Simulation summary

[MGGAC] chalcopyrite magnesium germanium phosphide, +3% biaxial strain in the (001) plane: calculated smallest direct gap = 1.854 eV; vs experimental value: unstrained MgGeP2 (sphalerite, F-43m): band gap 2.0 eV
[HSE06] silicon carbide in P3m1, +2% uniaxial strain along [1-100], other dimensions held: calculated smallest direct gap = 3.811 eV, median energy of the optical transitions = 8.751 eV, energy relative to the unstrained cell = 6.600 meV/atom, uniaxial stress, positive in tension = 10.28 GPa; vs experimental value: unstrained SiC (3C, F-43m): smallest direct gap 6.0 eV (298 K)
[GW (G₀W₀@r2SCAN)] chalcopyrite ZnSiP2 in I-42d: calculated smallest direct gap = 2.057 eV; vs experimental value: smallest direct gap 3.03 eV (80 K, thermoreflection)
[HSE06+D3] silicon tetrafluoride in C2/c, -1% biaxial strain in the (001) plane: calculated smallest direct gap = 10.32 eV, energy relative to the unstrained cell = 0.557 meV/atom, mean in-plane stress, positive in tension = -0.170 GPa
[HSE06] Cs2PdO2 in Immm: calculated smallest direct gap = 2.645 eV
[PBEsol+D3] magnesium metasilicate post-perovskite, -1% biaxial strain in the (001) plane: calculated smallest direct gap = 5.212 eV; vs experimental value: unstrained MgSiO3 (enstatite, Pbca): band gap 8.8 eV (300 K, normal-incidence specular reflectance)
[GW (G₀W₀@PBE)] scheelite-type rubidium perrhenate, +1% biaxial strain in the (100) plane: calculated smallest direct gap = 7.234 eV
[HSE06] aluminum nitride, +3% shear strain between [1-100] and [11-20]: calculated smallest direct gap = 5.611 eV, energy relative to the unstrained cell = 3.896 meV/atom, shear stress = 3.990 GPa; vs experimental value: unstrained AlN (2H, P63mc): band gap 6.2 eV (direct)
[HSE06] Hf3Si2GeN8 in Cm, at 10 GPa: calculated smallest direct gap = 1.852 eV
[HSE06+D3] γ-indium monoselenide, +2% uniaxial strain along [1-100]: calculated smallest direct gap = 1.058 eV, energy relative to the unstrained cell = 2.178 meV/atom, uniaxial stress, positive in tension = 1.174 GPa; vs experimental value: unstrained InSe (rhombohedral, R3m): smallest direct gap 1.35 eV
[HISS] α-SnO in P4/nmm, +3.6% shear strain between [001] and [110]: calculated smallest direct gap = 2.942 eV; vs experimental value: unstrained SnO (P4/nmm): smallest direct gap 2.27 eV
[HSE06+D3] PICl6 in P-421m, at 8 GPa: calculated smallest direct gap = 4.006 eV, median energy of the optical transitions = 9.412 eV